transition-state theory on r2SCAN+rVV10 run on clean (111) surface of copper, dichlorodimethylsilane adsorbed, simulation cell cross-section 0.88 nm² finished: Arrhenius activation energy of molecular desorption (250 °C) = 0.44 eV, log10 of the prefactor of molecular desorption in s⁻¹ (250 °C) = 15.9, log10 of the rate constant of molecular desorption in s⁻¹ (150 °C) = 10.6, log10 of the rate constant of molecular desorption in s⁻¹ (250 °C) = 11.6, log10 of the rate constant of molecular desorption in s⁻¹ (350 °C) = 12.3, log10 of the rate constant of molecular desorption in s⁻¹ (450 °C) = 12.7
transition-state theory on r2SCAN+rVV10 run on clean (100)-oriented TiN surface, reaction [C6H13S]* + Mo(CO)6 → [C6H13S]Mo(CO)5* + CO at a full inhibitor layer of hexanethiol (bound by HexSH → C6H13S* + ½ H2; 5.6 per nm²), 10 Pa gas pressure, 1.78 nm² cell (remark: not checked against measurements; from a constrained structure, not a true saddle; its electronic state is in doubt; the final products' energy is unknown; with estimated vibrations) finished: log10 of the net rate per site in s⁻¹, ignoring competing reactions (150 °C) = -68.3, log10 of the net rate per site in s⁻¹, ignoring competing reactions (250 °C) = -55.6, log10 of the net rate per site in s⁻¹, ignoring competing reactions (350 °C) = -47.0
ωB97M-V//r2SCAN+rVV10 run on amorphous HfO2 with 6.7 OH per nm², reaction [C7H8N]* + HfCl4 → Cl* + [C7H8N]HfCl3 at a full inhibitor layer of p-toluidine (bound by toluidine + OH* → C7H8N* + H2O; 4.2 per nm²), 1.19 nm² cell (remark: not checked against measurements; an unconfirmed saddle; one patch of a glass that a learned potential made) finished: transition-state energy (relative to the separated reactants) = 0.60 eV, activation barrier (from the adsorbed state) = 1.05 eV
transition-state theory on rev-vdW-DF2//r2SCAN+rVV10 run on disordered RuO2/Ru(0001) with 3.8 OH nm⁻², a stand-in for ruthenium's native oxide, reaction MoCl5 → MoCl4* + Cl* at a full inhibitor layer of aniline (bound by aniline + OH* → C6H6N* + H2O; 3.8 per nm²), 10 Pa gas pressure, 1.57 nm² cell (remark: not checked against measurements; from a constrained structure, not a true saddle; its electronic state is in doubt; one patch of a glass that a learned potential made; the adsorbed precursor is ionized, so this holds only at about one per cell; the top may be a constrained point on the way into the layer; with estimated vibrations) finished: log10 of the rate constant of the reaction from the adsorbed state in s⁻¹ (400 °C) = 3.7
r2SCAN+rVV10 run on Si0.5Ge0.5(100) with Si-OH and Ge-H on every dimer, zigzagging between the two sides of the row, reaction O-H* + MoF6 → O-MoF5* + HF, simulation cell cross-section 1.22 nm² (remark: this method missed its lab check on barriers; one random arrangement of the alloy) finished: transition-state energy (relative to the separated reactants) = -0.44 eV
transition-state theory on HSE06-D3(BJ)//r2SCAN+rVV10 run on hydroxylated h-La2O3(0001) with 10.0 OH nm⁻², reaction Ru(tmm)(CO)3 → RuC7H6O3* (in which the surface's O-H bond parts; Ru(tmm)(CO)3 = tricarbonyl(trimethylenemethane)ruthenium) at a full inhibitor layer of aniline (bound by aniline + OH* → C6H6N* + H2O; 3.3 per nm²), 10 Pa gas pressure, 1.20 nm² cell (remark: not checked against measurements; the inhibitors move aside, over an unknown barrier; the slab has a lower form; the surface has many forms, and lower ones may exist; with estimated vibrations) finished: Arrhenius activation energy of the reaction from the adsorbed state (250 °C) = 1.90 eV, log10 of the rate constant of the reaction from the adsorbed state in s⁻¹ (250 °C) = -6.0, log10 of the reaction probability per collision (250 °C) = -17.6
r2SCAN+rVV10 run on amorphous Si3N4 film surface with NH2 and NH site densities of 4.3 and 4.3 nm⁻², respectively, reaction N-H* + Co(iPr-amd)2 → N-Co(iPr-amd)* + HiPr-amd (Co(iPr-amd)2 = bis(N,N'-diisopropylacetamidinato)cobalt), simulation cell cross-section 2.33 nm² (remark: its edge-sharing tetrahedra may be unusually reactive; one patch of a glass that a learned potential made; the slab has a lower form) finished: length of the new Co-N bond in the product = 1.89 Å
r2SCAN+rVV10 run on a-Al2O3 with an OH site density of 7.2 sites/nm², bis(acetylacetonato)dioxomolybdenum adsorbed on a full inhibitor layer of acetic acid (bound by AcOH + OH* → C2H3O2* + H2O; 5.4 per nm²), simulation cell cross-section 1.11 nm² (remark: crowded by its periodic images; one patch of a glass that a learned potential made; the reference layer relaxed to a lower form; the slab has a lower form) finished: shortest distance from the molecule's H to an inhibitor's O = 2.21 Å, height of the precursor's Mo above the undisturbed layer's top heavy atom = 1.8 Å, net Bader charge of the adsorbed molecule = -0.01 e
rev-vdW-DF2//r2SCAN+rVV10 run on methylated amorphous SiO2 (a model of SiOCH), with 2.8 Si-CH3 and 1.4 OH per nm², carrying the product of O-H* + CoCp2 → O-Co(C5H5)* + CpH, H2 adsorbed, simulation cell cross-section 1.45 nm² (remark: not checked against measurements; one patch of a glass that a learned potential made; the precursor's own reaction is doubtful; the slab may have a lower form) finished: molecular adsorption energy (negative if bound) = -0.73 eV
r2SCAN+rVV10 run on clean C54-TiSi2(001) surface, reaction C4H9S* + H2O → BuSH + OH* at a full inhibitor layer of butanethiol (bound by BuSH → C4H9S* + H*; 5.1 per nm²), simulation cell cross-section 1.57 nm² (remark: this method missed its lab check on layers' densities and losses; the slab has a lower form) finished: reaction energy (from the separated reactants to the adsorbed products) = -0.07 eV, reaction energy (from the separated reactants to the separated products) = 0.81 eV, reaction energy (from the separated reactants to the separated products, with the surface annealed) = 0.71 eV, desorption energy of the gaseous product = 0.88 eV
transition-state theory on r2SCAN+rVV10 run on clean (0001) surface of ruthenium, reaction Ru(tmm)(CO)3 → C7H5O3Ru* + H* (by C-H scission; Ru(tmm)(CO)3 = tricarbonyl(trimethylenemethane)ruthenium) at a full inhibitor layer of butylsilane (bound by SiH3(nBu) → SiC4H10* + H2; 6.3 per nm²), 10 Pa gas pressure, 1.57 nm² cell (remark: not checked against measurements; a surface atom is drawn up, over an unknown barrier; from a constrained structure, not a true saddle; the reference layer relaxed to a lower form; with estimated vibrations) finished: log10 of the prefactor of the reaction from the adsorbed state in s⁻¹ (250 °C) = 12.5, log10 of the rate constant of the reaction from the adsorbed state in s⁻¹ (250 °C) = -68.5
r2SCAN+rVV10 run on bare W(110), reaction W(CO)6 → W(CO)5* + CO* at a full inhibitor layer of butanethiol (bound by BuSH → C4H9S* + ½ H2; 6.1 per nm²), less one molecule per cell,, 1.48 nm² cell (remark: not checked against measurements; a structure isn't fully relaxed; the reference layer relaxed to a lower form; the top may be a constrained point on the way into the layer; the true top may be higher) finished: transition-state energy (relative to the separated reactants) = 1.92 eV, shift of the transition-state energy by the inhibitor (inhibited less uninhibited surface, each at its best site) = 7.35 eV
rev-vdW-DF2//r2SCAN+rVV10 run on bare Mo(110), reaction Hf(MeCp)2Me2 → Hf(MeCp)Me2* + MeCp* (Hf(MeCp)2Me2 = dimethylbis(methylcyclopentadienyl)hafnium), 1.12 nm² cell (remark: r2SCAN+rVV10 missed its lab check on barriers; a higher saddle may lie on the way; crowded by its periodic images; the saddle covers only part of the step; the saddle may be that of another motion) finished: transition-state energy (relative to the separated reactants) = -2.03 eV, largest barrier from a minimum on the path itself = 0.17 eV
r2SCAN+rVV10 run on amorphous MoO3 with 4.1 × 10¹⁴ OH/cm² (model of Mo native oxide), reaction C4H9S* + H2O → BuSH + OH* at a full inhibitor layer of butanethiol (bound by BuSH + OH* → C4H9S* + H2O; 4.1 per nm²), simulation cell cross-section 1.46 nm² (remark: this method missed its lab check on layers' densities and losses; one patch of a glass that a learned potential made) finished: reaction energy (from the separated reactants to the separated products) = 0.20 eV
transition-state theory on optB88-vdW//r2SCAN+rVV10 (no better than guessing on published processes) run on clean Cu(111) vs. SiOCH modelled as methylated a-SiO2 with 2.8 Si-CH3/nm² and 1.4 OH/nm², initial uptake of dicarbonyl(cyclopentadienyl)(ethyl)ruthenium with no inhibitor, at 10 Pa precursor (remark: r2SCAN+rVV10 missed its lab check on sticking probabilities; first steps on ideal surfaces, not a film's selectivity; one patch of a glass that a learned potential made; the limits are for a further step that takes 1 s or no time; the slab may have a lower form; this approach missed its lab check on selectivity; uptake on Cu(111) may be too low) finished: lower limit of log10 of the uptake rate on Cu(111) over that on SiOCH (150 °C) = 4.9, lower limit of log10 of the uptake rate on Cu(111) over that on SiOCH (250 °C) = 2.9, lower limit of log10 of the uptake rate on Cu(111) over that on SiOCH (350 °C) = 0.2
transition-state theory on HSE06-D3(BJ)//r2SCAN+rVV10 run on wurtzite CoO(0001) with 5.7 bridging OH per nm² (a model of cobalt's native oxide), reaction MoO2Cl2 → MoO2Cl* + Cl* at a full inhibitor layer of 3-hexyne (bound by hexyne + H* → C6H11*; 2.8 per nm²), less one molecule per cell,, 1.40 nm² cell, gas at 10 Pa (remark: not checked against measurements; a lower path may exist; a surface atom is drawn up, over an unknown barrier; from a constrained structure, not a true saddle; the rate leaves out the wait in a deeper state, so may be far too fast; the reference layer relaxed to a lower form; the top may be a constrained point on the way into the layer; with estimated vibrations) finished: log10 of the net rate per site in s⁻¹, ignoring competing reactions (250 °C) = -3.6, log10 of the net rate per site in s⁻¹, ignoring competing reactions (400 °C) = 0.2, log10 of the net rate per site in s⁻¹, ignoring competing reactions (550 °C) = 0.9